## TaVGa in #74
rVV10 results
remark: doubtful: it includes the strain energy of another functional's geometry
ΔE_f: -0.17 eV per atom

## Sn3PbSi2 in #44, (100) biaxial strain, ε_∥ = +3.6%, ε_⊥ = 0
PET-OMat-S (machine-learned potential) results
elastic strain energy: 22.64 meV/atom
mean in-plane stress σ_∥ (positive = tensile): 2.910 GPa